Calculated properties

Q: What does RPBE on rescaled r2SCAN geometries give for a free-standing (111) nanofilm (thickness 0.65 nm) of Al2Sc in Fd-3m, no. 227 (5 atomic layers, Al termination top and bottom, bulk-truncated d12(Al–Sc) = 1.64 Å) (remark: not checked against measurements)?
A: The energy ΔE above the bulk crystal at T = 0 K with Al metal as the reservoir for atoms in excess of stoichiometry is 0.286 eV/atom and the excess energy normalised by nominal surface area (T = 0 K, extra atoms referred to aluminum metal) is 0.81 J m-2.

Task: estimate the rev-vdW-DF2 result for HCOOH(ads) → HCOO(ads) + H(ads) on Mo(321) at a F precoverage of 10.8 nm⁻² (surface cell area 1.11 nm²).
Answer: O-H separation at the saddle point for the dissociating bond 1.26 Å, ν‡ (magnitude of the imaginary frequency, fixed slab) 1204 cm⁻¹, net adsorbate charge at the transition state from Bader analysis -0.35 e and ZPE correction to Ea,fwd -0.22 eV

Q: What does HSE06 on r2SCAN+rVV10 geometries give for P21/c-ZrO2 (in-plane lattice fixed to the polar phase's (011) plane at 0% biaxial strain, most stable orientation of this phase) (remark: not checked against measurements)?
A: The offset of the highest occupied level from that of the polar Pca2_1 film, aligned at the anions is -0.12 eV and the CBM position referenced to the CBM of the polar Pca21 film, using anion alignment is -0.12 eV.

Task: estimate the r2SCAN+rVV10 result for the reaction Zn-O + H2 → Zn-H + H-O of one molecule with one Zn-O bond in ZnSnO3 (amorphous) (for cleavage of one typical 2.07 Å bond between the Zn under attack (bound to 4 O) and the departing O (bound to 3 Zn and 1 Sn, at 80°, 109° and 125° to that bond)) (remark: this method missed its lab check on reaction energies; a learned potential made the glass; other bonds change too; the search is unsure in glasses with a metal; reducing the cations instead may be far more favourable; the energy may include a settling of the glass).
Answer: energy change on reaction, starting from the free gas and the gas-free glass (negative when favoured) 1.56 eV

Task: estimate the r2SCAN+rVV10 result for the etch step (*O)2Si(OH)2 + H2O(g) → (*O)Si(OH)3 + *OH (H2O breaking the Si-O back bond, with a neighbouring group of the surface as the proton's relay; once the site has reacted with 1 H2O) on amorphous SiO2 terminated with free OH groups at 1.4 per nm² (Si site with initial Si-O bond lengths of 1.61, 1.63, 1.63 and 1.64 Å, cleavage of the 1.63 Å bond, 1.45 nm² surface cell) (remark: not checked against measurements; one patch of a glass that a learned potential made; one site of one small amorphous model; the surface is metastable, as it has a lower form).
Answer: initial-state adsorption energy Ead (negative for binding) -0.71 eV and E(product) − E(separated reactants) at the best site found -0.72 eV

Q: What does LAK on r2SCAN geometries give for an O atom (bonded to 2 In and 1 Ga; 3.27 Å from the defect) (the higher in coupling of 2 such) at an O vacancy holding one H (charge -1; as H on metal; the missing O was bonded to 1 In and 2 Ga; nearest metals In at 1.7 Å, Ga at 1.9 Å, Ga at 2.4 Å, In at 3.2 Å and Ga at 3.4 Å) in amorphous indium-gallium oxide (2:1 In:Ga) (remark: such values missed their lab check; a learned potential made the glass; it may ionize in a larger cell; metals trap two of the electrons, and in HSE06 such forms are almost never as stable as charge +1)?
A: The ¹⁷O quadrupolar coupling constant C_Q is 4.96 MHz.

Q: What does transition-state theory with Eckart tunneling on ωB97M-V//ωB97X-D3(BJ) give for the homogeneous gas-phase protolytic reaction between Ti(CH3)Cl3 and H2O2 producing Ti(OOH)Cl3 and CH4 (remark: this method missed its lab check on rates)?
A: The log10 k at 100 °C (high-pressure limit, k in cm³ molecule⁻¹ s⁻¹) is -20.3, the log10 k at 200 °C (high-pressure limit, k in cm³ molecule⁻¹ s⁻¹) is -19.2, the log10 k at 300 °C (high-pressure limit, k in cm³ molecule⁻¹ s⁻¹) is -18.5 and the log10 k at 400 °C (high-pressure limit, k in cm³ molecule⁻¹ s⁻¹) is -17.9.

Task: estimate the r2SCAN on HSE06 geometries result for an Os_Hf center in m-HfO2 (charge 0, spin 1, about C1 symmetry, nucleus: O with 1 Os at 1.98 Å and 2 Hf at 2.07 to 2.09 Å, 1.98 Å from the atom with the most spin).
Answer: nuclear quadrupole coupling constant of ¹⁷O -4.10 MHz and Voronoi atomic spin population ρ 0.048 electrons

Task: estimate the DFT-r2SCAN result for a Re_Ga center in CuAu-ordered Ga0.5Al0.5As (chemically ordered alloy).
Answer: r_min(Re–As), charge state q = +2 2.41 Å, Re displacement from the ideal lattice site, charge state +2 0.04 Å, r_min(Re–As), charge state q = +1 2.41 Å, Re displacement from the ideal lattice site, charge state +1 0.03 Å, r_min(Re–As), charge state q = 0 2.41 Å and Re displacement from the ideal lattice site, charge state 0 0.02 Å

Task: estimate the B2GP-PLYP-D3(BJ)//ωB97X-D3(BJ) result for the gas-phase ion-pair formation e⁻ + WF5(NiPr2) → WF4(NiPr2)⁺ + F⁻ + e⁻ (remark: not checked against measurements).
Answer: thermochemical threshold at 0 K 8.31 eV

Q: What does r2SCAN+rVV10 give for the reaction N-H* + N-InMe2* → (N)2InMe* + CH4 (later ligand exchange; following N-H* + InMe3 → N-InMe2* + CH4; the grafted In is bonded to one N and two NH2 of the surface) on β-Si3N4(0001) (NH2: 6.0/nm², NH: 6.0/nm²) (1.50 nm² supercell) (remark: not checked against measurements)?
A: The energy of the separated products relative to the initial state is -0.20 eV, the energy change to the adsorbed products, before desorption is -0.35 eV and the desorption energy E_des of the gaseous product is 0.15 eV.

Task: estimate the DFT-PBEsol result for the band of the symmetric C-H stretch of CH3 bonded to C (6 modes per cell) at the reacting site after the step Si-H* + Hf(NEt2)4 → Si-Hf(NEt2)3* + HNEt2 on H-passivated Si(100)-2×1 surface made up of H–Si–Si–H dimers (cell area 1.2 nm²) (remark: not checked against measurements; the product may have lower forms).
Answer: IR intensity per cell with the field normal to the surface 19 km/mol

Q: What does PBE0-D3(BJ)/SMD//B3LYP-D4 give for Mo-N cleavage by F⁻(aq) in MoO2(OH)-NHMoO2OH (oxidized Mo nitride surface, cluster model) (explicit solvation by 3 further H2O, 1 mol dm⁻³ etchant, mechanism in which the metal first coordinates the new ligand) (remark: this method missed its lab check; the change with temperature is unreliable; the metal has fewer neighbors than in many solids, so may react far more easily than its film; the metal may hold too few waters; ωB97M-V's barriers on metals are below measured ones; forms with a further bridge, which can be much lower, were left out)?
A: The log10 of the pseudo-first-order Eyring rate constant per bond in s⁻¹ at 80 °C and 1 mol/L etchant is 11.5.

Q: What does r2SCAN ΔSCF on HSE06 geometries give for an O atom (bonded to 2 Si at 1.61 to 1.62 Å with an angle of 124°; 5.2 Å from the defect's centre; 2.7 Å into the amorphous SiO2 from the interface) at an O vacancy (charge 0; 0.5 Å into the amorphous Al2O3 from the interface) in a stack of amorphous Al2O3/amorphous SiO2 heterostructure (remark: atoms' shifts narrowly missed their lab check; one small model of the interface; includes this model's interface dipole)?
A: The EB − ⟨EB⟩ for O 1s (average taken inside the amorphous Al2O3 without the defect) is 0.52 eV.

Task: estimate the RPBE//rev-vdW-DF2 result for the reaction Co(iPr-amd)2(g) + Si2Cl6(g) → CoSi2(s) + 6 C2H4(g) + 4 HCN(g) + 6 HCl(g) (iPr-amd: N,N'-diisopropylacetamidinate) (remark: this method missed its lab check, putting depositions too far uphill).
Answer: E_elec(products) − E_elec(reactants) 11.67 eV, reaction free energy at 200 °C with each gas at 1 bar -0.16 eV, reaction free energy at 300 °C with each gas at 1 bar -2.30 eV and reaction free energy at 400 °C with each gas at 1 bar -4.43 eV

Q: What does r2SCAN+rVV10 give for a surface Cu atom (bonded to 9 Cu, and to La of the adsorbate; level with the adsorbate-free surface's top heavy atom; one of 4 alike) beside reacted LaCp3 (split into C10H10La (on Cu) and C5H5 (on Cu)) on bare Cu(111) (coverage 1.14 per nm²) (remark: other products may be lower)?
A: The smallest bonded Cu–Cu distance is 2.49 Å, the longest Cu-Cu bond distance is 2.53 Å and the distance from surface Cu to the bonded La atom of the adsorbate is 3.52 Å.

Q: What does optB88-vdW on rev-vdW-DF2 geometries give for an ordered monolayer of the phosphonic acid C6H6F9O3P (R-PO(OH)2 → RPO3H* + H*, R = 1H,1H,2H,2H-perfluorohexyl, H* on a surface anion) on clean AlN(10-10) surface (3.24 molecules per square nanometre, with 1 in the computational cell) (remark: this kind of calculation missed its lab check; such changes were mostly too negative; protons moved, so the layer isn't quite the equation's product)?
A: The ΔΦ (vacuum level shift, no band bending) is 2.62 eV.

Q: What does DFT-r2SCAN give for a Zn atom (bonded to 3 O and 1 H; to 4 O without the defect; 1.66 Å from the defect) at an O vacancy holding one H (charge -1; as H on metal; the missing O was bonded to 1 In, 1 Ga and 2 Zn; nearest metals Zn at 1.9 Å, Zn at 2.0 Å, Ga at 2.0 Å, In at 2.2 Å and Zn at 2.8 Å) in amorphous In-Ga-Zn oxide (In:Ga:Zn = 1:3:6) (remark: not checked against measurements; a learned potential made the glass; it may ionize in a larger cell; metals trap two of the electrons, and in HSE06 such forms are almost never as stable as charge +1; without the cell's charged background, about 0.2 eV higher per unit of positive charge; with the core hole its sign may differ)?
A: The Zn 1s binding energy shift without final-state effects, relative to the Zn average in the defect-free film is 0.70 eV and the initial-state Zn 1s core-level binding energy shift relative to the same atom in the defect-free structure is 0.54 eV.

Q: What does RPBE on r2SCAN geometries give for bismuth diffusion via vacancies in RhAl in Pm-3m, no. 221 (substitutional on the Al site, paired with an Al vacancy, chemical potentials limited by the elemental phases or spontaneous vacancy formation, competing compounds neglected) (remark: the same calculation in r2SCAN missed its lab check; an upper bound; diffusion in real samples may be far faster)?
A: The activation energy for diffusion including vacancy formation in the rhodium-rich limit is 1.26 eV and the activation energy for diffusion including vacancy formation in the aluminum-rich limit is 2.84 eV.

Task: estimate the CCSD(T)//ωB97X-D3(BJ) result for the gas-phase dissociative ionization e⁻ + YCl3(NCMe) → YCl3⁺ + MeCN + 2 e⁻ (NCMe: acetonitrile) (remark: not checked against measurements).
Answer: thermochemical threshold at 0 K 12.09 eV

Q: What does rev-vdW-DF2 give for the reaction Ni(CH2CHCH2)(Cp)* → Ni(CH2CHCH)(Cp)* + H* on Ni/Si-terminated NiSi(111) precovered with 3.5 CH3 per nm² (1.16 nm² cell) (remark: the layer rearranges into a higher form than its reference, and a lower one may exist; DFT didn't follow the whole path)?
A: The C-H separation at the saddle point for the dissociating bond is 1.60 Å, the ν‡ (magnitude of the imaginary frequency, fixed slab) is 947 cm⁻¹ and the net adsorbate charge at the transition state from Bader analysis is -1.50 e.

Task: estimate the DFT-HSE06 result for the Mg_Hf–V_O complex in ordered Hf0.5Zr0.5O2 in Pc, no. 7 (polar orthorhombic phase, Hf and Zr in alternate (001) planes, charge -1, spin 1/2, on the O site with 2 Hf and 1 Zr at a mean 2.11 Å, about C1 symmetry, nucleus: O with 2 Hf at 2.09 to 2.33 Å and 2 Zr at 2.16 to 2.23 Å, 2.23 Å from the atom with the most spin).
Answer: ¹⁷O Fermi contact term -13.7 MHz, anisotropic part b of the ¹⁷O hyperfine interaction (A∥ = a_iso + 2b) -4.29 MHz, nuclear quadrupole coupling constant of ¹⁷O -1.05 MHz, quadrupolar asymmetry parameter ηQ 0.88, Voronoi atomic spin population ρ 0.072 electrons and atomic s spin population ρs (PAW sphere) 0.002 electrons

Task: estimate the PBE0-D3(BJ)/SMD//B3LYP-D4 result for NH3-assisted hydrolysis of the Si–H bond of the silicon cluster model Si(SiH3)2(OH)-H in aqueous solution (3 extra explicit H2O, [etchant] = 1 M, associative pathway) (remark: this method missed its lab check; in ωB97M-V/SMD it lies below a neighboring minimum, so is no barrier from that side).
Answer: G(TS3, H transfer) − G(isolated reactants) at 25 °C 50.3 kJ/mol

Q: What does DFT-r2SCAN give for an O atom (bonded to 1 In, 1 Ga and 1 Zn; 3.32 Å from the defect) at interstitial H (charge -1; as H on metal; nearest metals Zn at 1.6 Å, In at 2.6 Å, Zn at 2.7 Å, Ga at 3.1 Å and Zn at 3.1 Å) in amorphous InGaZnO_x (In/Ga/Zn molar ratio 5/1/6) (remark: such values missed their lab check; a learned potential made the glass; usually not the lowest form at this charge; includes a lasting rearrangement of the glass)?
A: The ¹⁷O quadrupolar coupling constant C_Q is 4.90 MHz and the ηQ is 0.47.